r2SCAN meta-GGA run on Y2AgGa3 [P3m1] finished: shortest Ag–Ga bond length = 2.62 Å, shortest Ga–Ga distance = 2.67 Å, shortest Y–Ag bond length = 2.99 Å, shortest Y–Ga bond length = 2.99 Å
r2SCAN meta-GGA run on Cu8AuAl2 [C2/m] finished: shortest Cu–Al bond length = 2.51 Å, shortest Cu–Cu distance = 2.51 Å, shortest Cu–Au bond length = 2.62 Å
r2SCAN meta-GGA run on Eu6SbO12 [R-3] finished: shortest Sb–O bond length = 2.01 Å, shortest Eu–O bond length = 2.22 Å
r2SCAN+U run on RbFe3(SeO4)2(OH)6 [R-3m] finished: shortest H–O bond length = 0.97 Å, shortest Se–O bond length = 1.63 Å, shortest Fe–O bond length = 2.00 Å, shortest Rb–O bond length = 2.92 Å
r2SCAN+rVV10 run on C16H20S2 [C2221] finished: shortest C–H bond length = 1.09 Å, shortest C–C distance = 1.35 Å, shortest C–S bond length = 1.76 Å
r2SCAN meta-GGA run on palladium pyrophosphate [C2/m] finished: shortest P–O bond length = 1.51 Å, shortest Pd–O bond length = 1.99 Å
r2SCAN meta-GGA run on Fe(N2H4)(PO4) [Pccn] finished: shortest N–H bond length = 1.02 Å, shortest P–O bond length = 1.53 Å, shortest Fe–O bond length = 1.97 Å
r2SCAN+U run on alluaudite-type NaMn3(HPO4)2(PO4) finished: shortest H–O bond length = 1.04 Å, shortest P–O bond length = 1.52 Å, shortest Mn–O bond length = 2.12 Å, shortest Na–O bond length = 2.33 Å
r2SCAN meta-GGA run on NaSi2O4(OH)·H2O [Fdd2] finished: shortest H–O bond length = 0.97 Å, shortest Si–O bond length = 1.58 Å, shortest Na–O bond length = 2.31 Å
r2SCAN meta-GGA run on ZrAuZn [P-6m2] finished: shortest Au–Zn bond length = 2.61 Å, shortest Zr–Zr distance = 2.99 Å
r2SCAN+rVV10 run on C5H14Cl2N2O3Pt [P-1] finished: shortest H–Cl bond length = 2.16 Å, shortest Pt–Cl bond length = 2.30 Å
r2SCAN meta-GGA run on FrCaH3 [Pm-3m] finished: shortest Ca–H bond length = 2.32 Å, shortest Fr–H bond length = 3.28 Å
r2SCAN+rVV10 run on CsAgSrBr4 [P21/m] finished: shortest Ag–Br bond length = 2.60 Å, shortest Sr–Br bond length = 3.03 Å, shortest Cs–Br bond length = 3.42 Å
r2SCAN meta-GGA run on Ca4NiZn [C2/c] finished: shortest Ca–Ni bond length = 2.93 Å, shortest Ca–Zn bond length = 3.15 Å
r2SCAN+U run on AgCrNpO6 [P-31c] finished: shortest Cr–O bond length = 1.91 Å, shortest Np–O bond length = 2.05 Å, shortest Ag–O bond length = 2.30 Å
r2SCAN meta-GGA run on PbYbF7 [P21] finished: shortest Pb–F bond length = 2.05 Å, shortest Yb–F bond length = 2.14 Å